Within r²SCAN, trigonal K$_3$NaSe$_2$O$_8$ (+1.5% [1-100] uniaxial strain) (remark: doubtful) is found to have a hole eff. mass (directional harmonic avg.) of 4.388 m_0.
Within GGA-PBEsol, SrCaZr$_2$O$_6$ in Cmmm (lattice fixed to that of BaCaZr$_2$O$_6$) is found to have a hole eff. mass (directional harmonic avg.) of 1.266 m_0.